crystal, system, method, remark, result
fluorinated (-111) surface of monoclinic HfO2 with 18.3 fluorine atoms per square nanometer, "one impact of a neutral 25 eV F atom, incident along the normal, on a line that passes 1.14 Å from F 1.0 Å above the top and 1.30 Å from Hf 0.5 Å below the top, slab at 0 K", r2SCAN, "not checked against measurements; one trajectory, not a mean", "lasting energy change (of the relaxed slab holding the F and whatever left it, at rest, over the untouched slab and the free projectile) -0.63 eV"
bare Si(100)-p(2×2) surface with asymmetric dimers, "one impact of a neutral 25 eV Ar atom, normal impact on a slab at 0 K, aimed 0.1 Å away from the topmost Si, with a top Si atom 0.10 Å off the incident axis and another Si, 1.4 Å deep, 1.82 Å off it", r2SCAN, "not checked against measurements; one trajectory, not a mean", E_final − E_initial (relaxed slab + outgoing species at rest vs. untouched slab + free projectile) 3.35 eV